Formula, System, Theory, Remark, Result
amorphous In-Ga-Zn-O (In:Ga:Zn = 4:2:3), "O atom (bonded to 2 In and 1 Ga; 2.77 Å from the defect) at interstitial H (charge -1; as H on metal; nearest metals Ga at 1.8 Å, In at 1.8 Å, Zn at 2.5 Å, In at 2.8 Å and Ga at 2.8 Å)", LAK on r2SCAN geometries, such values missed their lab check; a learned potential made the glass; usually not the lowest form at this charge, nuclear quadrupole coupling constant C_Q of ¹⁷O 6.04 MHz
InGaZnO4 with an amorphous structure, "O atom (of a hydroxyl; neighbours Zn at 1.93 Å (which has 4 O), In at 2.25 Å (5 O), In at 2.33 Å (4 O); H at 0.973 Å; 0.97 Å from the defect) at interstitial H (charge -1; as a hydroxyl; nearest metals Zn at 2.4 Å, Ga at 2.6 Å, In at 2.6 Å, In at 2.9 Å and Zn at 3.2 Å)", HSE06 on r2SCAN geometries, "such values missed their lab check; a learned potential made the glass; it may ionize in a larger cell; metals trap two of the electrons, and in HSE06 such forms are almost never as stable as charge +1; includes a lasting rearrangement of the glass", nuclear quadrupole coupling constant C_Q of ¹⁷O -6.00 MHz; asymmetry parameter η of the electric field gradient tensor 0.51
amorphous Ga2O3, "O atom (neighbours Ga at 1.89 Å (which has 5 O), Ga at 1.89 Å (3 O), Ga at 1.92 Å (6 O); 2.79 Å from the defect) at interstitial H (charge -1; as H on metal; nearest metals Ga at 1.6 Å, Ga at 2.4 Å, Ga at 2.6 Å, Ga at 2.9 Å and Ga at 2.9 Å)", LAK on r2SCAN geometries, such values missed their lab check; a learned potential made the glass; the structure isn't a minimum in HSE06; usually not the lowest form at this charge, nuclear quadrupole coupling constant C_Q of ¹⁷O 5.14 MHz; asymmetry parameter η of the electric field gradient tensor 0.54
In2O3 with an amorphous structure, "O atom (bonded to 4 In at 2.09 to 2.32 Å) (the lower in coupling of 2 such), defect-free, quenched sample 2", HSE06 on r2SCAN geometries, such values missed their lab check; a learned potential made the glass, nuclear quadrupole coupling constant C_Q of ¹⁷O -2.17 MHz
amorphous In-Ga-Zn-O (In:Ga:Zn = 4:1:1), "O atom (bonded to 4 In; 2.64 Å from the defect) at an O vacancy holding two H (charge +2; as one H on metal and a hydroxyl; the missing O was bonded to 3 In and 1 Ga; nearest metals In at 2.2 Å, In at 2.2 Å, In at 2.3 Å, Ga at 2.4 Å and In at 3.1 Å)", LAK on r2SCAN geometries, such values missed their lab check; a learned potential made the glass, nuclear quadrupole coupling constant C_Q of ¹⁷O -2.03 MHz
amorphous In-Ga oxide (In:Ga = 2:1), "O atom (bonded to 3 In and 1 Ga; 2.47 Å from the defect) at an O vacancy holding one H (charge -1; as H on metal; the missing O was bonded to 2 In and 1 Ga; nearest metals In at 1.4 Å, In at 1.9 Å, Ga at 2.2 Å, In at 3.4 Å and In at 3.4 Å)", HSE06 on r2SCAN geometries, "such values missed their lab check; a learned potential made the glass; metals trap two of the electrons, and in HSE06 such forms are almost never as stable as charge +1; the sign means little, as η is near 1", nuclear quadrupole coupling constant C_Q of ¹⁷O -1.65 MHz
amorphous In-Ga-Zn-O (In:Ga:Zn = 3:1:1), "O atom (bonded to 1 In and 3 Zn; 3.84 Å from the defect) at interstitial H (charge -1; as a hydroxyl; nearest metals Zn at 2.3 Å, Zn at 2.4 Å, Ga at 2.5 Å, Ga at 2.6 Å and In at 2.6 Å)", HSE06 on r2SCAN geometries, "such values missed their lab check; a learned potential made the glass; it may ionize in a larger cell; metals trap two of the electrons, and in HSE06 such forms are almost never as stable as charge +1", nuclear quadrupole coupling constant C_Q of ¹⁷O 3.34 MHz
amorphous In-Ga-Zn-O (In:Ga:Zn = 2:1:2), "O atom (bonded to 3 In; to 3 In and 1 Ga without the defect; 3.32 Å from the defect) at an O vacancy holding one H (charge -1; as H on metal; the missing O was bonded to 3 In and 1 Ga; nearest metals Ga at 1.6 Å, In at 2.2 Å, In at 2.4 Å, In at 2.5 Å and Ga at 3.4 Å)", HSE06 on r2SCAN geometries, "such values missed their lab check; a learned potential made the glass; it may ionize in a larger cell; metals trap two of the electrons, and in HSE06 such forms are almost never as stable as charge +1; includes a lasting rearrangement of the glass", nuclear quadrupole coupling constant C_Q of ¹⁷O 5.30 MHz
amorphous In-Ga-Zn-O (In:Ga:Zn = 2:1:1), "O atom (bonded to 2 In and 2 Zn at 1.98 to 2.31 Å), defect-free, quenched sample 4", r2SCAN with semicore states, "such values missed their lab check; a learned potential made the glass; the sign means little, as η is near 1", nuclear quadrupole coupling constant C_Q of ¹⁷O -1.34 MHz
amorphous In-Ga-Zn-O (In:Ga:Zn = 2:1:3), "O atom (bonded to 2 In and 2 Zn; to 1 In and 2 Zn without the defect; 3.88 Å from the defect) at interstitial H (charge -1; as a hydroxyl; nearest metals Zn at 2.5 Å, Zn at 2.6 Å, In at 2.7 Å, In at 2.9 Å and Zn at 2.9 Å)", LAK on r2SCAN geometries, "such values missed their lab check; a learned potential made the glass; it may ionize in a larger cell; metals trap two of the electrons, and in HSE06 such forms are almost never as stable as charge +1", nuclear quadrupole coupling constant C_Q of ¹⁷O -2.17 MHz
a-In-Zn-O (cation ratio In:Zn = 1:5), "O atom (bonded to 3 Zn; 2.78 Å from the defect) at an O vacancy holding one H (charge -1; as H on metal; the missing O was bonded to 4 Zn; nearest metals Zn at 1.8 Å, Zn at 1.9 Å, Zn at 2.2 Å, Zn at 2.8 Å and Zn at 3.4 Å)", r²SCAN, "such values missed their lab check; a learned potential made the glass; it may ionize in a larger cell; metals trap two of the electrons, and in HSE06 such forms are almost never as stable as charge +1", nuclear quadrupole coupling constant C_Q of ¹⁷O 3.12 MHz; asymmetry parameter η of the electric field gradient tensor 0.34
a-In-Zn-O (cation ratio In:Zn = 1:3), "O atom (bonded to 4 Zn; 2.49 Å from the defect) at an O vacancy (charge +2; the missing O was bonded to 1 In and 3 Zn; nearest metals Zn at 1.7 Å, In at 2.0 Å, Zn at 2.6 Å, Zn at 3.1 Å and Zn at 3.2 Å)", LAK on r2SCAN geometries, such values missed their lab check; a learned potential made the glass, nuclear quadrupole coupling constant C_Q of ¹⁷O 3.04 MHz
amorphous In-Ga-Zn-O (In:Ga:Zn = 1:3:2), "O atom (bonded to 1 In, 1 Ga and 1 Zn at 1.84 to 2.16 Å), defect-free, quenched sample 2", r2SCAN with semicore states, such values missed their lab check; a learned potential made the glass, nuclear quadrupole coupling constant C_Q of ¹⁷O 5.29 MHz
amorphous In-Ga-Zn-O (In:Ga:Zn = 1:1:4), "O atom (bonded to 4 Zn at 1.97 to 2.03 Å), defect-free, quenched sample 3", r2SCAN with semicore states, such values missed their lab check; a learned potential made the glass, nuclear quadrupole coupling constant C_Q of ¹⁷O -2.87 MHz
amorphous In-Ga-Zn-O (In:Ga:Zn = 1:2:1), "O atom (bonded to 3 In and 1 Ga; 3.89 Å from the defect) at an O vacancy holding one H (charge -1; as H on metal; the missing O was bonded to 3 In and 1 Ga; nearest metals Ga at 2.3 Å, In at 2.3 Å, In at 2.4 Å, In at 2.5 Å and Zn at 3.1 Å)", LAK on r2SCAN geometries, "such values missed their lab check; a learned potential made the glass; it may ionize in a larger cell; metals trap two of the electrons, and in HSE06 such forms are almost never as stable as charge +1; includes a lasting rearrangement of the glass", nuclear quadrupole coupling constant C_Q of ¹⁷O 2.66 MHz
amorphous In-Ga-Zn-O (In:Ga:Zn = 3:2:1), "O atom (bonded to 2 In and 2 Ga at 1.89 to 2.37 Å), defect-free, quenched sample 1", r2SCAN with semicore states, such values missed their lab check; a learned potential made the glass, nuclear quadrupole coupling constant C_Q of ¹⁷O 3.11 MHz
amorphous In-Ga-Zn oxide (In:Ga:Zn = 5:1:6), "O atom (neighbours Zn at 1.90 Å (which has 3 O), Zn at 1.90 Å (4 O), In at 2.06 Å (6 O); 3.2 Å from the defect) at an O vacancy holding one H (charge -1; as H on metal; the missing O was bonded to 1 In, 1 Ga and 1 Zn; nearest metals In at 1.7 Å, In at 2.0 Å, In at 2.3 Å, Zn at 2.3 Å and Zn at 3.7 Å)", r²SCAN, "such values missed their lab check; a learned potential made the glass; the structure isn't a minimum in HSE06; metals trap two of the electrons, and in HSE06 such forms are almost never as stable as charge +1", nuclear quadrupole coupling constant C_Q of ¹⁷O 4.39 MHz; asymmetry parameter η of the electric field gradient tensor 0.56
a-In-Ga-O (cation ratio In:Ga = 1:1), "O atom (bonded to 3 In and 1 Ga; 2.90 Å from the defect) at an O vacancy holding one H (charge +1; as H on metal; the missing O was bonded to 3 In and 1 Ga; nearest metals Ga at 1.9 Å, In at 2.2 Å, In at 2.5 Å, In at 2.8 Å and In at 3.2 Å)", LAK on r2SCAN geometries, such values missed their lab check; a learned potential made the glass, nuclear quadrupole coupling constant C_Q of ¹⁷O 1.99 MHz
amorphous In-Ga-Zn-O (In:Ga:Zn = 10:1:1), "O atom (bonded to 3 In; 3.19 Å from the defect) at an O vacancy holding one H (charge -1; as H on metal; the missing O was bonded to 3 In and 1 Zn; nearest metals In at 1.7 Å, In at 2.0 Å, In at 2.3 Å, In at 3.5 Å and In at 3.9 Å)", LAK on r2SCAN geometries, "such values missed their lab check; a learned potential made the glass; it may ionize in a larger cell; metals trap two of the electrons, and in HSE06 such forms are almost never as stable as charge +1", nuclear quadrupole coupling constant C_Q of ¹⁷O -3.12 MHz
a-In-Ga-O (cation ratio In:Ga = 1:5), "O atom (neighbours Ga at 1.81 Å (which has 4 O), Ga at 1.97 Å (5 O), In at 2.10 Å (5 O); 2.43 Å from the defect) at interstitial H (charge -1; as H on metal; nearest metals Ga at 1.5 Å, Ga at 2.5 Å, In at 2.5 Å, Ga at 3.0 Å and Ga at 3.2 Å)", LAK on r2SCAN geometries, "such values missed their lab check; a learned potential made the glass; usually not the lowest form at this charge; includes a lasting rearrangement of the glass; the sign means little, as η is near 1", nuclear quadrupole coupling constant C_Q of ¹⁷O 4.47 MHz; asymmetry parameter η of the electric field gradient tensor 0.97
a-Ga-Zn-O (cation ratio Ga:Zn = 1:2), "O atom (bonded to 3 Zn; to 4 Zn without the defect; 3.17 Å from the defect) at an O vacancy (charge 0; the missing O was bonded to 1 Ga and 3 Zn; nearest metals Zn at 1.5 Å, Ga at 1.7 Å, Zn at 2.0 Å, Zn at 3.1 Å and Zn at 3.2 Å)", r²SCAN, "such values missed their lab check; a learned potential made the glass; the sign means little, as η is near 1", nuclear quadrupole coupling constant C_Q of ¹⁷O -4.10 MHz; asymmetry parameter η of the electric field gradient tensor 0.93